Computed values

Mo(CO)6 adsorbed on a full inhibitor layer of pyrrole (bound by pyrrole → C4H4N* + ½ H2; 3.9 per nm²) on bare TiN(100) (1.78 nm² cell) was studied in optB88-vdW//r2SCAN+rVV10 (remark: not checked against measurements; the inhibitors move aside, over an unknown barrier), where its molecular ΔE_ads (negative for binding) equals -0.71 eV.
Dicarbonyl(cyclopentadienyl)cobalt adsorbed on amorphous HfO2 with 6.7 OH per nm² (1.19 nm² cell) was studied in rev-vdW-DF2//r2SCAN+rVV10 (remark: not checked against measurements; one patch of a glass that a learned potential made), where its molecular ΔE_ads (negative for binding) equals -0.79 eV.
Bis(ethylcyclopentadienyl)ruthenium adsorbed on a full inhibitor layer of aniline (bound by aniline → C6H6N* + ½ H2; 2.7 per nm²), less one molecule per cell, on W (110), bare (1.48 nm² cell) was studied in r2SCAN+rVV10 (remark: not checked against measurements), where its molecular ΔE_ads (negative for binding) equals -1.11 eV.
Triisobutylaluminium adsorbed on a full inhibitor layer of (dimethylamino)trimethylsilane (bound by SiMe3(NMe2) + H* → SiC3H9* + C2H7N; 0.7 per nm²) on methylated amorphous SiO2 as a model for SiOCH, with 2.8 Si–CH3 nm⁻² and 1.4 OH nm⁻² (1.45 nm² cell) was studied in rev-vdW-DF2//r2SCAN+rVV10 (remark: not checked against measurements; one patch of a glass that a learned potential made; the slab may have a lower form), where its molecular ΔE_ads (negative for binding) equals -0.80 eV.
Bis(acetylacetonato)dicarbonylruthenium adsorbed on Cu (111), bare (1.48 nm² cell) was studied in rev-vdW-DF2//r2SCAN+rVV10 (remark: this method missed its lab check on desorption; the adsorbed molecule has a nearly broken bond), where its molecular ΔE_ads (negative for binding) equals -1.12 eV.